We ran r2SCAN meta-GGA on a neutral O interstitial defect in wurtzite MgS (S-rich chemical potentials, 36 atoms per supercell, biaxial ε_∥ = +1.6% in (0001)) (remark: doubtful: it includes the strain energy of another functional's geometry) and found that its formation energy is -0.7 eV.
When the (11-20) surface of BaCaF4 [R-3m] (8.3 Å film) is calculated with DFT (PBEsol), the electron affinity (EA) is 0.8 eV.
When the (11-20) surface of CdHgSTe [R3m] (8.7 Å film) is calculated with HSE06 hybrid DFT, the calculated energy band gap is 1.7 eV.
We ran PBE+D3(BJ) on As replacing S (site 3 of 4) in orthorhombic NbW3S8 [No. 25] (1 out of 16) and found that its density of states within about 0.4 eV of the Fermi energy is 0.293 states/eV per atom.
When pyrite-type PdAs2(001) (d_slab = 6.1 Å) is calculated with DFT (PBE), the electron affinity (EA) is 4.8 eV.
When trigonal SnGe2SeTe2 [No. 156] is calculated with PET-MAD-S 1.6 (machine-learned potential), the ΔH_f is -0.2 eV/atom.
We ran DFT (PBEsol) on orthorhombic TaW(010) [No. 65] (d_slab = 9.1 Å) and found that its average nearest-neighbor distance ⟨d_NN⟩ is 2.722 Å, its geometric slab thickness excluding atomic radii is 6.897 Å and its shortest interatomic distance is 2.676 Å.
We ran rSCAN on In substituting for Si (site 2 of 4) in Zr3TiSi4 [Pm] (1 in 16) (remark: doubtful: it includes the strain energy of another functional's geometry) and found that its substitutional energy is 1.8 eV.
When a sheet of β-InSe [P63/mmc] (2 layers) is calculated with HSE06@PBE, the E_vac − E_VBM is 6.0 eV.
We ran DFT (PBE) on the (111) surface of L12 PtNi3 [Pm-3m] (4.2 Å film) and found that its net magnetization is 0.6 Bohr magnetons per atom.
When a two-dimensional structure of monoclinic SbGaSe2Te [No. 12] (1 monolayer) is calculated with DFT-LDA (remark: doubtful: it includes the strain energy of another functional's geometry), the ΔH_f is -0.2 eV/atom.
When a neutral Si-site vacancy in tetragonal SiC7 [No. 111] (32-atom supercell at -1% (001) epitaxial strain) is calculated with MS2, the M_tot per cell is 2 Bohr magnetons and the largest single-site spin moment (m_max) is 0.180 Bohr magnetons.